Calculated properties

Within GW (G₀W₀@PBE), K2Se (Fm-3m) (on the lattice of Rb2Se) is found to have a theoretical electronic band gap of 3.34 eV.